Calculated properties

Compound, Symmetry, Method, net magnetic moment μ [μB/atom]
TlCeP₂S₇, P2₁/c, r²SCAN+rVV10, 0.09
RaFeAtO₆, P312, r²SCAN+U, 0.00
FeRu₄Ga₃, P4/mmm, r²SCAN, 0.00
Cu2Sc2Ge4O13, P21/m, r²SCAN+U, 0.00